Simulation summary

cation-codoped polar orthorhombic Hf₀.₅Zr₀.₅O₂ containing Ge (6.25% of cation sites) and Ti (6.25% of cation sites), stress-free, one Hf₁₄Zr₁₄Ge₂Ti₂O₆₄ SQS, monodomain, 1 = long axis, 3 = polarization direction with fluorite as the nonpolar reference / r²SCAN+rVV10 (remark: not checked against measurements) / piezoelectric constant e31 -3.38 C/m² / piezoelectric constant e32 -2.34 C/m² / piezoelectric constant e15 -0.48 C/m² / piezoelectric constant e24 0.84 C/m²
hydroxylated bixbyite Y₂O₃ (111) slab, 3.1 bridging OH per nm², 2.1 OH per nm² replaced by Cl, surface area of 1.94 nm² per cell / r²SCAN+rVV10 / highest occupied level of the slab's upper half (relative to vacuum) -6.39 eV / lowest unoccupied level of the slab's upper half (relative to vacuum) -1.88 eV
wurtzite-type AlN doped with magnesium on 4.17% of the cation sites and oxygen on 4.17% of the anion sites, no applied stress, one SQS realization with cell contents Al₄₆Mg₂N₄₆O₂ / r²SCAN+rVV10 / mean Bader charge of Al 2.50 e / mean Bader charge of Mg 1.70 e / mean Bader charge of N -2.50 e / mean Bader charge of O -1.79 e
isolated neutral He–Ag diatomic system, most stable electronic state found / scalar-relativistic r²SCAN / highest occupied orbital energy (0.07 Å apart) -3.14 eV / highest occupied orbital energy (0.1 Å apart) -3.15 eV / highest occupied orbital energy (0.125 Å apart) -3.17 eV / highest occupied orbital energy (0.15 Å apart) -3.17 eV / highest occupied orbital energy (0.2 Å apart) -3.18 eV / highest occupied orbital energy (0.25 Å apart) -3.24 eV